Simulation summary

Calculations on the removal of one surface atom as WF4(g) on initially bare W(100), after adsorbing 5.0 F per nm² (0.80 nm² cell) with RPBE//r²SCAN+rVV10 (remark: not checked against measurements; an upper bound; r2SCAN+rVV10's magnetism here may be an artefact) yield a removal energy (at the easiest site found, with any ligands taken from the surface) of 6.91 eV.
Calculations on a Si atom (bonded to N and 3 C) of intact adsorbed trimethyl(pyrrolidino)silane on hydroxylated (001) surface of anatase TiO₂ with 4.7 terminal OH groups per nm² (at a coverage of 0.78/nm²) with r²SCAN+rVV10 (remark: the real surface's full reconstruction is left out; at best metastable, as a reacted form is lower) yield a bond length Si-N of 1.81 Å, a shortest bond length Si-C of 1.85 Å, a longest bond length Si-C of 1.87 Å and a height above the adsorbate-free surface's top heavy atom of 1.9 Å.